α-cristobalite SiO2(101) with 4.9 single silanols per nm², reaction O-W(NtBu)2(NMe2)* + NH2 → O-W(NtBu)2(NMeCH2)* + NH3 (hydrogen abstraction by a radical; following O-H* + W(NtBu)2(NMe2)2 → O-W(NtBu)2(NMe2)* + HNMe2; the grafted W is bonded to one O of the surface), 1.63 nm² cell by HSE06-D3(BJ)//r2SCAN+rVV10 → theoretical band gap of the thin slab before the reaction step (surface states included) 5.08 eV, pre-reaction HOMO level of the slab relative to E_vac -6.15 eV, lowest unoccupied energy level of the starting slab with respect to vacuum -1.07 eV, theoretical transition-state bandgap of the thin slab with surface states included 2.64 eV, theoretical E_LUMO − E_HOMO of the thin slab after the step (surface states counted, any volatile product removed) 2.20 eV, E_HOMO (slab, vs. vacuum, after reaction, any gas product removed) -4.53 eV
Ge(100)-2×1 with the dangling bond of every dimer atom saturated by one H, etch step (*Ge)2(*GeH)Ge• + CH3F(g) → (*Ge)2(*GeH)GeF + CH3(g) (the dangling bond taking F from CH3F), 1.28 nm² surface cell by HSE06-D3(BJ)//r2SCAN+rVV10 (remark: its k-points omit Γ, so the gap may be too wide) → theoretical initial thin-slab band gap including surface states 1.09 eV, E_HOMO (slab, before reaction, vs. vacuum) -5.11 eV, pre-reaction lowest unoccupied energy level of the slab with respect to vacuum -4.02 eV, theoretical transition-state bandgap of the thin slab with surface states 0.91 eV, theoretical post-step slab gap (thin slab, incl. surface states, free of gaseous products) 1.75 eV, highest occupied eigenvalue of the reacted slab, referenced to the vacuum level, with no gas-phase products present -5.42 eV
H-covered Si(110) with one adatom bound to each topmost Si, etch step F2(g) → F (on the site's neighbour Si) + F (on the site's own Si), with the surface's Si-Si (the named bond) parted (the first reaction of F2 near the Si-Si chain bond of (*Si)(*SiH)2SiH), 1.25 nm² surface cell by HSE06-D3(BJ)//r2SCAN+rVV10 (remark: its k-points omit Γ, so the gap may be too wide) → theoretical initial thin-slab band gap including surface states 2.51 eV, E_HOMO (slab, before reaction, vs. vacuum) -5.54 eV, pre-reaction lowest unoccupied energy level of the slab with respect to vacuum -3.03 eV, theoretical electronic band gap of the product-adsorbed thin slab, with surface states included 2.48 eV